Computed values

We ran DFT-r2SCAN on ZnF2 (Pbcn) and found that its net moment is 0.00 μB/atom.

We ran DFT-r2SCAN on trigonal LaGeTaO6 (P312) and found that its energy of formation is -2.92 eV/atom.

When orthorhombic LuTcB2 (Pnma) is calculated with DFT-r2SCAN, the volume is 12.1 Å³/atom.

We ran r2SCAN+rVV10 on trigonal Hf3PdPt2Sn3 (P3m1) and found that its energy of formation is -0.98 eV/atom.

When cubic SrGe3 (Pm-3m) is calculated with DFT-r2SCAN, the width of the hyperbolic range of photon energy is 0.00 eV, the chroma C* is 2, the lightness L* is 93, the redness a* is -1, the yellowness b* is 1 and the least plasma energy over polarisations is 4.83 eV.

We ran DFT-r2SCAN on orthorhombic CaPtSb (Pnma) and found that its share of sunlight that a flat surface absorbs is 53 %, its plasmonic quality −ε1/ε2 at 633 nm is 0.00, its reflectance at 633 nm is 35 % and its transmittance of daylight through a film 10 nm thick is 38 %.

We ran DFT-r2SCAN on CaSnS2 (R-3m) and found that its volume is 24.3 Å³/atom.

When VMoRuGa (F-43m) is calculated with DFT-PBEsol, the net moment is 0.00 μB/atom.

When zinc-blende CdSe (F-43m) is calculated with DFT-r2SCAN, the electronic permittivity by r2SCAN is 6.53. When CdSe (wurtzite, P63mc) is measured, the electronic permittivity is 5.8.

When MgAgSb (F-43m) is calculated with r2SCAN, from the optical spectrum, the plasma energy of the free electrons is 2.48 eV.

We ran DFT-PBEsol on ScAg2 (I4/mmm) and found that its resistivity at 300 K of a square wire 8 nm wide is 22.6 μΩ cm.

We ran DFT-HSE06 on rhombohedral LiF (R3m) and found that its calculated band gap is 10.05 eV. Experiment gives LiF (Fm-3m) a band gap of 13.7 eV (single crystal, direct).